ωB97X-D3(BJ) gives the gas-phase silylation Al(N(CH3)2)3 + Si2H6 → Al(N(CH3)2)2(SiH3) + SiH3N(CH3)2 a r(Al–Si) for the bond formed in the first product of 2.43 Å, a Mayer bond order between the newly bonded Al and Si atoms in the first product of 0.93, a Hirshfeld charge q(Al) in the first product of 0.47 e, a length of the newly formed Si–N bond in the second product of 1.72 Å, a Si–N Mayer bond order in the second product (new bond) of 1.11 and a Hirshfeld charge of the silicon atom in the second product of 0.34 e.